| Compound | Symmetry | System | Functional | Remark | Result |
|---|---|---|---|---|---|
| amorphous indium gallium oxide (1:5 In:Ga) with one O replaced by N | - | O site, pre-defect bonds to Ga of 1.87/1.91/1.92 Å, E<sub>F</sub> = E<sub>C</sub>, vs. ½N<sub>2</sub> and ½O<sub>2</sub> | HISS | a learned potential made the glass; not checked against measurements, and a related check on crystals missed; one site in one model | formation energy of the defect in the +1 charge state 5.75 eV; formation energy of the defect in the -1 charge state 3.41 eV |
| amorphous InGaZnO4 of low density (5.24 g/cm³) | - | O atom (bonded to 1 In and 2 Ga; 3.67 Å from the defect) at an O vacancy (charge 0; the missing O was bonded to 2 Ga and 1 Zn; nearest metals Zn at 1.4 Å, Ga at 1.7 Å, Ga at 2.8 Å, Ga at 3.6 Å and In at 3.7 Å) | DFT (r2SCAN) | not checked against measurements; a learned potential made the glass; with the core hole its sign may differ | initial-state ΔBE(O 1s) vs. the O mean in the defect-free film 0.16 eV; initial-state oxygen 1s core-electron binding energy minus that of the same atom without the defect -0.01 eV |
| gas-phase protolysis RhCp(CO)2 + N2H4 → Rh(NH2NH)(CO)2 + CpH | - | - | ωB97X-D3(BJ) | - | activation entropy at 298 K and 1 bar relative to the separated reactants on the singlet surface -163.8 J/(mol K); ΔZPVE from the separated reactants to the singlet TS -5.6 kJ mol⁻¹ |
| VSi2 | P6222 | off-center H on Si's site | DFT-PBEsol | not checked against measurements | relative formation energy of H (most stable site = 0) under extreme V-rich conditions, at which a native defect forms at no energy cost 0.60 eV; relative formation energy of H (most stable site = 0) under extreme Si-rich conditions, at which a native defect forms at no energy cost 2.82 eV; formation energy relative to the most stable H site, at the midpoint of the chemical potential range 1.48 eV |
| gaseous SiCl2(NH2) | - | name: amidodichlorosilicon | ωB97M-V without VV10//ωB97X-D3(BJ) | - | electric dipole moment 2.63 D |
| HfZrO4 | P21 | In on Hf's site, an ordered alloy | r2SCAN with HSE06 band edges + a polaron self-interaction correction | a charge may not be stable; the host's gap may be too narrow; the carriers probably lie mostly on the host's atoms; this method missed its lab check | E(+/0) - E<sub>VBM</sub> 0.78 eV; donor ionization energy (+/0) 4.92 eV; acceptor ionization energy (0/-) 0.83 eV; E<sub>CBM</sub> - E(0/-) 4.87 eV |
| gas-phase reaction TiCl3(OMe) → TiHCl3 + HCHO | - | - | ωB97M(2)//PBE0-D3(BJ) | not checked against measurements; the saddle lies below the separated products | enthalpy of activation at 298 K (one step) 266.7 kJ mol⁻¹ |
| amorphous In-Ga-Zn oxide (In:Ga:Zn = 1:2:1) | - | H atom (neighbours Ga at 1.66 Å (which has 4 O), Zn at 1.92 Å (3 O), In at 2.40 Å (5 O); nearest O at 2.58 and 2.60 Å) at an O vacancy holding two H (charge 0; as two H on metals; the missing O was bonded to 1 In, 2 Ga and 1 Zn; nearest metals Zn at 1.9 Å, Ga at 2.0 Å, In at 2.2 Å, Ga at 3.0 Å and Ga at 3.2 Å) | HSE06 on r2SCAN geometries | such values missed their lab check, which had only other elements; a learned potential made the glass; includes a lasting rearrangement of the glass | ²H quadrupole coupling constant C_Q 0.058 MHz; EFG asymmetry parameter η 0.42 |
| free-electron capture by gas-phase Al2Cl6 with loss of neutral AlCl3 to form AlCl3⁻ | - | - | ωB97M-V//ωB97X-D3(BJ) | not checked against measurements | thermochemical threshold at 0 K 0.10 eV |
| wurtzite gallium(III) nitride | P6<sub>3</sub>mc | O<sub>N</sub>-F<sub>i</sub> associate, spin-1/2 center with charge +1 and roughly C1 symmetry | r2SCAN on HSE06 geometries | this charge is never the stable one | sum of F atomic spin populations 0.06 electrons; sum of Ga atomic spin populations -0.01 electrons; sum of N atomic spin populations 0.95 electrons; sum of O atomic spin populations 0.00 electrons |
| cubic diamond (carbon) | - | point defect C<sub>i</sub>, charge -1, spin 1/2, about C2v symmetry, nucleus: C with 4 C at 1.40 to 1.58 Å, 2.2 Å from the atom with the most spin, mean of 2 alike | PBEsol on HSE06 geometries | - | isotropic ¹³C hyperfine coupling constant 55.8 MHz; b(¹³C) (where A∥ = a + 2b) 4.64 MHz; Voronoi spin population of the atom 0.036 electrons |
| Rh | Fm-3m | interstitial N, most stable site, N next to 6 Rh, N taken from N2 gas | PBEsol on rescaled r2SCAN geometries | the same calculation in r2SCAN missed its lab check on heats of solution | dissolution energy neglecting zero-point vibrations 1.54 eV; ΔE<sub>sol</sub> (with r2SCAN ZPE correction) 1.55 eV |
| gas-phase reaction Zr(NEtMe)(OMe)3 → Zr(NHMe)(OMe)3 + C2H4 | - | - | ωB97M-V//PBE0-D3(BJ) | not checked against measurements | enthalpy of activation at 298 K (one step) 278.9 kJ mol⁻¹; one-step activation free energy at 298 K and 1 bar 275 kJ mol⁻¹; one-step activation free energy at 500 K and 1 bar 272 kJ mol⁻¹; one-step activation free energy at 700 K and 1 bar 270 kJ mol⁻¹ |
| HF-covered MgO(100) (0.7 HF/nm², initially bare) | - | reaction HF(g) → HF(surface, split or whole), 1.41 nm² supercell | r2SCAN+rVV10 | not checked against measurements | avg. reaction energy, zero to current coverage -1.14 eV |
| bare Cu(111) | - | (cyclopentadienyl)tris(dimethylamido)hafnium adsorbed on a full inhibitor layer of acetylacetone (enol) (bound by Hacac → C5H7O2* + ½ H2; 2.7 per nm²), less one molecule per cell,, 1.48 nm² cell | optB88-vdW//r2SCAN+rVV10 | not checked against measurements | non-dissociative adsorption energy (negative if bound) -1.31 eV |
| monoclinic ZrO2 | P21/c | Cu on Zr's site, charge +2, spin 3/2, about C1 symmetry, nucleus: Cu with 4 O at 1.80 to 1.84 Å, part of the defect, 1.84 Å from the atom with the most spin | DD-PBE0 on HSE06 geometries | not checked against measurements; a lower, rearranged state exists; the ground state is unsure | ⁶³Cu NQCC (eQV_zz/h) 91.5 MHz |